| formula | theory | computed band gap [eV] |
|---|---|---|
| stannite-type Cu₂ZnSnS₄ | optB88-vdW | 0.00 |